Relaxed structures from a DFT study of a free-standing 0.82 nm thick (11-20) film of Cu2Al3 (P-3m1); 4 atomic layers

They can include metastable forms, forms that only their symmetry keeps from distorting, and reference structures, such as a clean host or a free molecule. Many lattices were held, and may come from another functional.

A film (12 Al and 8 Cu atoms), relaxed in PBEsol:
20
Lattice="4.9895 0 0 0 7.0949 0 0 0 21.1" pbc="T T F"
Al 0 3.547 7.276
Al 3.238 1.181 7.412
Al 1.751 5.913 7.412
Cu 0.729 1.169 7.452
Cu 4.26 5.926 7.452
Al 0 0 9.483
Al 1.774 2.341 9.47
Cu 4.252 2.407 9.533
Cu 0.737 4.688 9.533
Al 3.215 4.754 9.47
Cu 0.737 1.14 11.567
Al 3.215 1.206 11.63
Al 0 3.547 11.617
Al 1.774 5.889 11.63
Cu 4.252 5.955 11.567
Cu 4.26 2.379 13.648
Cu 0.729 4.716 13.648
Al 1.751 2.366 13.688
Al 3.238 4.729 13.688
Al 0 0 13.824

A film (12 Al and 8 Cu atoms), relaxed in r2SCAN:
20
Lattice="4.9895 0 0 0 7.0949 0 0 0 21.1" pbc="T T F"
Al 0 3.547 7.305
Al 3.241 1.177 7.424
Al 1.748 5.918 7.424
Cu 0.732 1.172 7.456
Cu 4.258 5.923 7.456
Al 0 0 9.481
Al 1.769 2.346 9.468
Cu 4.243 2.402 9.543
Cu 0.746 4.693 9.543
Al 3.22 4.749 9.468
Cu 0.746 1.145 11.557
Al 3.22 1.202 11.632
Al 0 3.547 11.619
Al 1.769 5.893 11.632
Cu 4.243 5.95 11.557
Cu 4.258 2.375 13.644
Cu 0.732 4.72 13.644
Al 1.748 2.371 13.676
Al 3.241 4.724 13.676
Al 0 0 13.795
